Q: What does DD-RSH-CAM give for the K_Hf defect in baddeleyite-type HfO2?
A: The off-center displacement of K (charge state +1) is 0.30 Å.